Computed values

When a F dopant on an O site next to a Ti dopant on a Zr site in monoclinic ZrO$_2$ in P2$_1$/c, #14 (charge 0, spin 1/2, on the O site with 3 Zr at a mean 2.09 Å, about C1 symmetry, nucleus: Zr with 7 O at 2.06 to 2.29 Å, 3.38 Å from the atom with the most spin) is calculated with DFT-HSE06 (remark: hardly checked against measurements for such a metal; the isotropic part is numerically unsure by about 3 MHz; the isotropic part lacks core polarization), the ⁹¹Zr isotropic hyperfine coupling constant is -4.75 MHz.